DFT results

Calculations on SrNiHf7O16 (P1) with DFT-r2SCAN yield a bulk modulus of 179 GPa.
Calculations on interstitial Mg in L12 HfAl3 (Pm-3m) with DFT-r2SCAN (remark: sensitive to the k-mesh) yield a binding energy of one added Mg atom of -3.66 eV and a voltage for one added Mg atom of -1.83 V.
With DFT-r2SCAN, we obtain for HfTa2N (P4/nmm, #129) an energy of formation of -0.91 eV per atom.
With DFT-PBEsol, we obtain for a filled skutterudite CeRu4Sb12(100) slab (remark: may be polar) a surface energy of 1.03 J/m².
With DFT-r2SCAN, we obtain for Zr3Zn2O (P4_132, #213) (remark: the magnetic order is undecided) a net moment of 0.10 μB per atom.
Calculations on Ag17CuIn9Al9O36 (P3m1, #156) with r2SCANh yield a theoretical band gap of 1.78 eV.
With HSEsol, we obtain for ordered Sr0.5Ca2.5PbBr8 (Cm, #8) an energy of formation of -1.93 eV per atom.
Calculations on ScWO4 (P2/c, #13) with r2SCAN+U yield a volume of 11.4 Å³ per atom.